DFT results

Within DFT (r2SCAN), intermetallic SrHg₂In₂ (space group I4/mmm) (lattice fixed to that of SrHg₂Al₂) is found to have a mean distance to the nearest neighbour of 2.843 Å and a mean distance from the In site to its 4 nearest neighbours of 2.794 Å.